Calculated properties

DFT (r2SCAN) run on BaFeIO6 in P312 finished: spin polarisation of a current along its best direction = 0.0 %, largest altermagnetic splitting = 0.00 eV, mean altermagnetic splitting = 0.000 eV
DFT (r2SCAN) run on V2SnSb3 in Cmcm finished: bulk modulus = 71 GPa
DFT (r2SCAN) run on TiMnP in P-62m finished: formation energy = -1.03 eV/atom
DFT (r2SCAN) run on Y2Pt3Be2 in Pbam finished: volume = 16.6 Å³/atom